DFT results

| crystal | case | functional | remark | result |
|---|---|---|---|---|
| Cr at the Cu(111)/TaN(0001) coincidence interface with N-terminated WC-type TaN | one solute atom per 0.66 nm², with TaN strained -0.6% and -0.6% to fit a 4:3 surface-cell match at 30° rotation | r²SCAN | this method missed its lab check; an idealized interface, with no sites tried inside the TaN; the two sides sheared, so it depends on the coverage; the fracture surfaces are metastable | change in Griffith work of interfacial separation per solute atom (Rice-Wang, negative if embrittling), solute on the copper fracture surface 1.31 eV; change in ideal work of separation per area, solute remaining on the Cu surface 0.32 J/m2 |
| phosphorus substituted on an Ni site at the coincidence interface of Pnma NiSi(010) with Ta-terminated TaN(0001) in the WC structure | one solute atom per 1.42 nm², with TaN strained 3.5% and -3% to fit a 5:19 surface-cell match at 7.4° rotation | r²SCAN | this method missed its lab check; an idealized interface, with no sites tried inside the TaN; the host has moments that may be an artifact; the conductor would break within itself first | Rice-Wang change in work of separation per solute atom, solute on the TaN fracture surface (negative if embrittling) -2.05 eV; change in Griffith work of interfacial separation due to the solute, per unit area, solute on the TaN free surface after cleavage -0.23 J/m2 |
| Ge at the Ru(0001)/Si-terminated 3C-SiC(111) coincidence interface | one solute atom per 0.76 nm², with SiC strained 1.4% and 1.4% to fit a 4:3 surface-cell match at 30° rotation | PBEsol | the same calculation in r2SCAN missed its lab check; an idealized interface, with no sites tried inside the SiC; includes a transfer of charge that parted faces wouldn't have | Rice-Wang change in work of separation per solute atom, solute on the SiC fracture surface (negative if embrittling) -1.15 eV |
| substitutional Ru at an Al site of the coincidence interface joining Al-terminated θ-phase CuAl2(001) to Ta-terminated WC-structured TaN(0001) | one solute atom per 1.08 nm², with TaN strained 0.1% and -3.7% to fit a 3:15 surface-cell match at 15° rotation | PBEsol | the same calculation in r2SCAN missed its lab check; an idealized interface, with no sites tried inside the TaN; the conductor would break within itself first; the fracture surfaces are metastable | Rice-Wang change in work of separation per solute atom, solute on the CuAl2 fracture surface (negative if embrittling) -0.98 eV |
| Bi at the coincidence boundary between Cu (111) and Ti (0001) | Γ = 1/0.66 atoms/nm², 4:3 interface supercell, twisted by 30°, Ti lattice strained -0.6% and -0.6% | PBEsol | the same calculation in r2SCAN missed its lab check; an idealized interface, with no sites tried inside the Ti; the conductor would break within itself first | change in Griffith work of interfacial separation per solute atom (Rice-Wang, negative if embrittling), solute on the copper fracture surface -2.14 eV |
| Ru segregated at the Σ5 (210)[001] symmetric tilt grain boundary in bcc W | solute coverage of one atom per 0.90 nm² | r²SCAN | only its sign was checked against measurements | solute-induced change in the work of separation per solute atom in the Rice-Wang model, solute staying where cleavage leaves it (negative = embrittling) -0.31 eV; areal change in separation energy caused by the solute, with no solute rearrangement to other sites on the fracture surface -0.06 J/m2 |
| Nb_Rh at the Σ3 (111)[1-10] STGB in CsCl-type RhAl | solute coverage of one atom per 0.61 nm² | RPBE | not checked against measurements; the fracture surfaces are metastable | solute-induced change in the work of separation per solute atom in the Rice-Wang model, solute staying where cleavage leaves it (negative = embrittling) 0.68 eV |
| Ta on a Ni site at the Σ9 (221)[1-10] symmetric tilt grain boundary of CsCl-structured NiAl | solute coverage of one atom per 0.74 nm² | RPBE | not checked against measurements; may depend strongly on the coverage; the cut leaves faces that lie above the crystal's plain ones | ΔW_sep per solute atom (Rice-Wang), solute at the most stable site of either fracture surface, negative for embrittlement -0.60 eV |
| Ir(111)/bcc Ta(110) CSL heterointerface containing Cu | Γ = 1/0.77 atoms/nm², 6:5 interface supercell, twisted by 19.5°, Ta lattice strained 0.8% and -1.3% | PBEsol | the same calculation in r2SCAN missed its lab check; an idealized interface, with no sites tried inside the Ta; the conductor would break within itself first | change in Griffith work of interfacial separation per solute atom (Rice-Wang, negative if embrittling), solute on the tantalum fracture surface -0.26 eV |
| substitutional Sn at the Cu site of the coincident-site heterointerface between Al-terminated θ-phase CuAl2(001) and a two-layer graphene stack | 1 solute per 1.08 nm², 3:20 surface-cell coincidence, twist 15°, graphene strain 3.5% and -0.4% | r2SCAN+rVV10 | the same calculation in r2SCAN missed its lab check; an idealized interface, with no sites tried inside the graphene | Rice-Wang change in work of separation per solute atom, solute on the CuAl2 fracture surface (negative if embrittling) -0.34 eV; change in Griffith work of interfacial separation due to the solute, per unit area, solute on the CuAl2 free surface after cleavage -0.05 J/m2 |
| As substitution for Si at the Si-terminated NiSi2(111) ∥ O-terminated α-quartz SiO2(0001) CSL interface | one solute atom per 0.88 nm², with SiO2 strained 2.4% and 2.4% to fit a 7:4 surface-cell match at 19.1° rotation | RPBE | the same calculation in r2SCAN missed its lab check; an idealized interface, with no sites tried inside the SiO2; the partner has distorted; the conductor would break within itself first; the bare oxygen-rich face may have a lower form | Rice-Wang change in work of separation per solute atom, solute on the NiSi2 fracture surface (negative if embrittling) -0.72 eV |
| Ni substituting for Si at the coincidence interface of tetragonal WSi2(110) with Ti-terminated TiN(111) | one solute atom per 0.71 nm², with TiN strained 1.2% and 0.4% to fit a 4:9 surface-cell match at 0.2° rotation | PBEsol | the same calculation in r2SCAN missed its lab check; an idealized interface, with no sites tried inside the TiN; the conductor would break within itself first | Rice-Wang change in work of separation per solute atom, solute on the WSi2 fracture surface (negative if embrittling) -0.66 eV |